At the r2SCAN+rVV10 level, the (02-21) surface of In2Te (P-3m1) shows a work function φ of 3.83 eV.
At the r2SCAN meta-GGA level, hexagonal NiLaAs (11-20) (P6_3/mmc) (NSP calculation) shows a work function φ of 3.38 eV.
According to r2SCAN meta-GGA, Cu3Au-type InNi3 (111) has a work function φ of 4.61 eV.
At the r2SCAN meta-GGA level, β-iron monoboride (211) shows a work function φ of 4.80 eV. Experimentally, FeB (Pnma) has a work function of 3.6 eV.
At the r2SCAN+rVV10 level, monoclinic Zr3Y2Si4 (100) (P2_1/c) shows a work function φ of 4.60 eV.
According to RPBE, tetragonal In2CdCo (111) (P4_2/mnm) (NSP calculation) has a work function φ of 3.99 eV.
At the DFT (PBEsol) level, tetragonal Mo2NbO6 (100) (P4_2/mnm) shows a work function φ of 5.45 eV.
According to r2SCAN+rVV10, tetragonal BiHf (001) (P4/nmm) has a work function φ of 4.52 eV.